Computed values

At the RPBE ΔSCF on r2SCAN+rVV10 geometries level, a surface Ni atom (bonded to 9 Ni, and to C and Mo of the adsorbate; 0.1 Å above the adsorbate-free surface's top heavy atom; one of 2 alike) beside reacted Mo(CO)6 (split into C5MoO5 (on Ni) and CO (on Ni)) on Ni(111) (clean surface) (coverage = 1.20/nm2) (remark: its lab check passed, but had no case like this; other products may be lower; about the mean of a spin-split line) shows a ΔE_B(Ni 2p3/2) relative to the substrate line of -0.22 eV.
According to PBEsol ΔSCF on r2SCAN+rVV10 geometries, a surface Ni atom (bonded to 4 Si, and to C and Pt of the adsorbate; 0.3 Å above the adsorbate-free surface's top heavy atom) beside reacted Pt(MeCp)Me3 (split into C2H6Pt (on Ni and Si), C6H7 (on Ni and Si) and CH3 (on Si)) on pristine NiSi(010) in the Pnma setting with b as the smallest lattice parameter (coverage = 0.89/nm2) (remark: its lab check passed, but had no case like this; the thin slab distorts; the surface is metastable, as it has a lower form; other products may be lower) has a ΔE_B(Ni 2p3/2) relative to the substrate line of -0.81 eV.